DFT results

At the r2SCAN+rVV10 level, monoclinic PdPt₂Cl₆ (space group No. 12) shows an E_form of -0.6 eV/atom.
At the PBE level, hexagonal MnTa₃O₆ (space group No. 193) shows an E_form of -2.2 eV/atom.
According to PBE, ZrTi2O3 (space group P-62m) has an E_form of -2.5 eV/atom.
At the r2SCAN+D4 level, tetragonal CdMoTeO₆ (space group No. 113) shows an E_form of -1.7 eV/atom.